{"formula": "the aqueous cleavage of the Si-Si bond of Si(SiH3)3-SiH3 (a cluster model of silicon) by water", "case": "3 further explicit waters, in pure water, direct path with no adduct", "xc": "LC-ωPBE-D3(BJ)/SMD//B3LYP-D4", "remark": "this method missed its lab check", "ΔG of the reactant complex vs. separated reactants (25 °C) [kJ mol⁻¹]": 21.3, "G_rel of TS1 (Si-O formation, Si-Si scission, H transfer, T = 25 °C, isolated reactants as zero) [kJ mol⁻¹]": 167.7, "relative Gibbs energy ΔG of the intermediate (bond cleaved, incoming group bound to the central atom, 25 °C, separated reactants as zero) [kJ mol⁻¹]": 153.9, "G(product complex) − G(separated reactants) at 25 °C [kJ mol⁻¹]": -7.8}
{"formula": "CH3CH2CHC* dissociation to CH3CHCHC* + H* at the (0001) surface of ruthenium", "xc": "harmonic transition-state theory on RPBE//rev-vdW-DF2", "base-10 logarithm of the forward reaction rate constant in s⁻¹ at 200 °C": 5.3, "base-10 logarithm of the forward reaction rate constant in s⁻¹ at 300 °C": 6.6, "base-10 logarithm of the forward reaction rate constant in s⁻¹ at 400 °C": 7.6, "log10 of the reverse rate constant in s⁻¹ at 300 °C, per site at unit coverages": 6.4}
{"formula": "CdCu2Zr", "sg": "Fm-3m", "case": "after r2SCAN structural relaxation", "xc": "r2SCAN + SOC", "ρ₀λ figure of merit in the constant-mean-free-path approximation [×10⁻¹⁶ Ω m²]": 15.9}
{"formula": "the reaction CH2C(CH2)O* + O* → CH2C(CH)O* + OH* on Cu(111)", "xc": "RPBE//rev-vdW-DF2", "remark": "not checked against measurements", "reaction energy for separately adsorbed reactants and products [eV]": 0.59}
{"formula": "elementary step TiHBr3* + H* ⟶ TiBr3* + H2* on Al-terminated γ-phase TiAl(110)", "xc": "optB88-vdW//rev-vdW-DF2", "remark": "the same calculation in rev-vdW-DF2 missed its lab check; the saddle is only one stage's, and another may be higher; a lower path, on which other bonds change too, may exist; DFT didn't follow the whole path", "activation barrier from reactants adsorbed at infinite separation [eV]": 1.48}
{"formula": "C substituting for Si at the Σ9 (221)[1-10] symmetric tilt grain boundary in fluorite CoSi2", "case": "solute replacing Si at 2.0 Å from the GB plane, coverage of 1 atom per 1.27 nm²", "xc": "r²SCAN", "remark": "not checked against measurements", "segregation energy E_seg (zero: solute substituting in bulk CoSi2, negative: bound) [eV]": -1.01}
{"formula": "gaseous Sc(OH)", "case": "name: hydroxoscandium", "xc": "ωB97M-V//ωB97X-D3(BJ)", "Sc 3d character of the excess-electron orbital in the relaxed anion [%]": 77, "added-electron orbital character not attributable to occupied free-atom shells (geometry-optimized anion) [%]": 23, "rms radius of the anion orbital holding the extra electron after geometry relaxation [Å]": 1.2}
{"formula": "the gas-phase ion-pair formation e⁻ + OsO4 → OsO3⁺ + O⁻ + e⁻", "xc": "PBE0-D3(BJ)//ωB97X-D3(BJ)", "remark": "not checked against measurements", "Eth (thermochemical, 0 K) [eV]": 14.25}